{"compound": "Cs3TiF7", "space_group": "P4/mbm", "method": "DFT (r2SCAN)", "second-order elastic constant C11 [GPa]": 29.6, "second-order elastic constant C12 [GPa]": 22.5, "second-order elastic constant C13 [GPa]": 20.7, "second-order elastic constant C33 [GPa]": 48.2, "second-order elastic constant C44 [GPa]": 17.0, "second-order elastic constant C66 [GPa]": 14.4}